Calculated properties

Q: What does HSE06 give for hafnium substituting for silicon neighboring interstitial oxygen in beta-Si3N4 (net spin 1 μB at charge -1 and 0 μB at charge -2, in a metastable form at charge -2) (remark: one charge is never the lowest (negative U); such values missed their lab check)?
A: The relaxation energy (charge -1, from the geometry of charge -2) is 1.19 eV, the Huang Rhys factor (charge -1, from the geometry of charge -2) is 31, the effective phonon energy (charge -1, along the -1/-2 configuration coordinate) is 34 meV, the relaxation energy (charge -2, from the geometry of charge -1) is 1.55 eV, the Huang Rhys factor (charge -2, from the geometry of charge -1) is 41 and the effective phonon energy (charge -2, along the -1/-2 configuration coordinate) is 34 meV.

Task: estimate the HISS result for arsenic on a lattice site neighboring platinum on a lattice site in diamond cubic Si (net spin 1 μB at charge 0 and 2 μB at charge -1) (remark: the spin is unsure; such values missed their lab check).
Answer: relaxation energy (charge 0, from the geometry of charge -1) 0.14 eV, Huang Rhys factor (charge 0, from the geometry of charge -1) 6.4, effective phonon energy (charge 0, along the 0/-1 configuration coordinate) 22 meV, relaxation energy (charge -1, from the geometry of charge 0) 0.13 eV, Huang Rhys factor (charge -1, from the geometry of charge 0) 6.2 and effective phonon energy (charge -1, along the 0/-1 configuration coordinate) 22 meV

Task: estimate the DD-r2SCAN result for carbon substituting for oxygen neighboring interstitial potassium in alpha-quartz SiO2 (net spin 1 μB at charge 0 and 0 μB at charge -1) (remark: such values missed their lab check).
Answer: relaxation energy (charge 0, from the geometry of charge -1) 1.24 eV, Huang Rhys factor (charge 0, from the geometry of charge -1) 20, effective phonon energy (charge 0, along the 0/-1 configuration coordinate) 52 meV, relaxation energy (charge -1, from the geometry of charge 0) 1.25 eV, Huang Rhys factor (charge -1, from the geometry of charge 0) 19 and effective phonon energy (charge -1, along the 0/-1 configuration coordinate) 56 meV

Task: estimate the HSE06 result for Co on La's site in hexagonal La2O3 (P-3m1) (net spin 3 μB at charge -1 and 2 μB at charge -2, in a metastable form at charge -2) (remark: it has rearranged away from the named sites; from an extrapolated curve; such values missed their lab check).
Answer: relaxation energy (charge -2, from the geometry of charge -1) 1.44 eV

Q: What does HSE06 give for nitrogen substituting for oxygen in HfZrO4 (Pc, #7) (on the O site with 2 Hf + 2 Zr neighbours at a mean 2.19 Å, net spin 0 μB at charge +5 and 1 μB at charge +4, in a metastable form at charge +5) (remark: it has rearranged away from the named sites; one charge is never the lowest (negative U); an unsure charge correction; a lower structure may be missing; such values missed their lab check)?
A: The relaxation energy (charge +5, from the geometry of charge +4) is 1.21 eV, the Huang Rhys factor (charge +5, from the geometry of charge +4) is 34, the effective phonon energy (charge +5, along the +5/+4 configuration coordinate) is 30 meV, the relaxation energy (charge +4, from the geometry of charge +5) is 1.46 eV, the Huang Rhys factor (charge +4, from the geometry of charge +5) is 38 and the effective phonon energy (charge +4, along the +5/+4 configuration coordinate) is 34 meV.

Task: estimate the HSE06 result for silver substituting for silicon in zinc blende SiGe (an ordered alloy, net spin 2 μB at charge +1 and 1 μB at charge 0) (remark: the spin is unsure; such values missed their lab check).
Answer: relaxation energy (charge +1, from the geometry of charge 0) 0.05 eV, Huang Rhys factor (charge +1, from the geometry of charge 0) 3.7, effective phonon energy (charge +1, along the +1/0 configuration coordinate) 14 meV, relaxation energy (charge 0, from the geometry of charge +1) 0.05 eV, Huang Rhys factor (charge 0, from the geometry of charge +1) 3.8 and effective phonon energy (charge 0, along the +1/0 configuration coordinate) 13 meV

Task: estimate the HSE06 result for carbon substituting for oxygen neighboring interstitial hydrogen in sapphire (Al2O3) (net spin 0 μB at charge +1 and 1 μB at charge 0) (remark: a lower electronic state was found; such values missed their lab check).
Answer: relaxation energy (charge +1, from the geometry of charge 0) 1.89 eV and relaxation energy (charge 0, from the geometry of charge +1) 4.82 eV

Q: What does HISS give for silicon substituting for arsenic neighboring an arsenic-site vacancy in zinc blende GaAs (F-43m, #216) (net spin 1 μB at charge -1 and 0 μB at charge -2, in a metastable form at charge -1) (remark: one charge is never the lowest (negative U); the pair isn't bound at some charges; such values missed their lab check)?
A: The relaxation energy (charge -1, from the geometry of charge -2) is 0.74 eV and the relaxation energy (charge -2, from the geometry of charge -1) is 0.55 eV.

Task: estimate the r2SCAN result for cobalt substituting for tin in rutile SnO2 (P4_2/mnm, #136) (net spin 1 μB at charge 0 and 2 μB at charge -1, in a metastable form at charge -1) (remark: a lower electronic state was found; such values missed their lab check).
Answer: relaxation energy (charge 0, from the geometry of charge -1) 0.78 eV, Huang Rhys factor (charge 0, from the geometry of charge -1) 14, effective phonon energy (charge 0, along the 0/-1 configuration coordinate) 48 meV, relaxation energy (charge -1, from the geometry of charge 0) 0.83 eV, Huang Rhys factor (charge -1, from the geometry of charge 0) 15 and effective phonon energy (charge -1, along the 0/-1 configuration coordinate) 48 meV

Task: estimate the HISS result for strontium substituting for hafnium neighboring interstitial lithium in monoclinic HfO2 (P2_1/c, #14) (net spin 0 μB at charge +1 and 1 μB at charge 0) (remark: one charge is never the lowest (negative U); such values missed their lab check).
Answer: relaxation energy (charge 0, from the geometry of charge +1) 4.59 eV

Task: estimate the DD-r2SCAN result for gold substituting for aluminum in wurtzite AlN (net spin 2 μB at charge +2 and 3 μB at charge +1) (remark: such values missed their lab check).
Answer: relaxation energy (charge +2, from the geometry of charge +1) 0.58 eV, Huang Rhys factor (charge +2, from the geometry of charge +1) 24, effective phonon energy (charge +2, along the +2/+1 configuration coordinate) 17 meV, relaxation energy (charge +1, from the geometry of charge +2) 0.86 eV, Huang Rhys factor (charge +1, from the geometry of charge +2) 31 and effective phonon energy (charge +1, along the +2/+1 configuration coordinate) 23 meV

Q: What does DD-r2SCAN give for B on C's site next to a vacancy of Si in 4H-SiC (P63mc) (on the hexagonal site of Si and the quasi-cubic site of C, net spin 0 μB at charge +3 and 1 μB at charge +2) (remark: it has rearranged away from the named sites; the spin is unsure; may be a broken-symmetry spin state; one charge is never the lowest (negative U); such values missed their lab check)?
A: The relaxation energy (charge +3, from the geometry of charge +2) is 0.40 eV, the Huang Rhys factor (charge +3, from the geometry of charge +2) is 6.3, the effective phonon energy (charge +3, along the +3/+2 configuration coordinate) is 56 meV, the relaxation energy (charge +2, from the geometry of charge +3) is 0.34 eV, the Huang Rhys factor (charge +2, from the geometry of charge +3) is 5.5 and the effective phonon energy (charge +2, along the +3/+2 configuration coordinate) is 53 meV.

Task: estimate the r2SCAN result for interstitial hydrogen in BN (F-43m, #216) (net spin 0 μB at charge +1 and 1 μB at charge 0) (remark: such values missed their lab check).
Answer: relaxation energy (charge +1, from the geometry of charge 0) 0.72 eV, Huang Rhys factor (charge +1, from the geometry of charge 0) 7.2, effective phonon energy (charge +1, along the +1/0 configuration coordinate) 90 meV, relaxation energy (charge 0, from the geometry of charge +1) 0.94 eV, Huang Rhys factor (charge 0, from the geometry of charge +1) 8.1 and effective phonon energy (charge 0, along the +1/0 configuration coordinate) 111 meV

Task: estimate the HISS result for ruthenium substituting for indium in zinc blende InP (F-43m, #216) (net spin 1 μB at charge 0 and 2 μB at charge -1) (remark: such values missed their lab check).
Answer: relaxation energy (charge 0, from the geometry of charge -1) 0.23 eV, Huang Rhys factor (charge 0, from the geometry of charge -1) 14, effective phonon energy (charge 0, along the 0/-1 configuration coordinate) 16 meV, relaxation energy (charge -1, from the geometry of charge 0) 0.23 eV, Huang Rhys factor (charge -1, from the geometry of charge 0) 13 and effective phonon energy (charge -1, along the 0/-1 configuration coordinate) 16 meV

Task: estimate the DD-r2SCAN result for copper substituting for zinc neighboring interstitial hydrogen in B4 ZnO (net spin 1 μB at charge +1 and 0 μB at charge 0) (remark: such values missed their lab check).
Answer: relaxation energy (charge +1, from the geometry of charge 0) 1.08 eV, Huang Rhys factor (charge +1, from the geometry of charge 0) 26, effective phonon energy (charge +1, along the +1/0 configuration coordinate) 37 meV, relaxation energy (charge 0, from the geometry of charge +1) 0.89 eV, Huang Rhys factor (charge 0, from the geometry of charge +1) 31 and effective phonon energy (charge 0, along the +1/0 configuration coordinate) 24 meV

Task: estimate the DD-r2SCAN result for nitrogen substituting for oxygen in rhombohedral LaAlO3 (net spin 1 μB at charge 0 and 0 μB at charge -1) (remark: such values missed their lab check).
Answer: relaxation energy (charge 0, from the geometry of charge -1) 1.06 eV, Huang Rhys factor (charge 0, from the geometry of charge -1) 28, effective phonon energy (charge 0, along the 0/-1 configuration coordinate) 31 meV, relaxation energy (charge -1, from the geometry of charge 0) 1.12 eV, Huang Rhys factor (charge -1, from the geometry of charge 0) 29 and effective phonon energy (charge -1, along the 0/-1 configuration coordinate) 32 meV